Calculated properties

Ga2Al5As7 (space group C2), -3% biaxial strain in the (100) plane; DFT (PBEsol); mean electron mass: 0.33 electron masses
Sc3GaO6 (space group R3); DFT (PBE); mean electron mass: 1.84 electron masses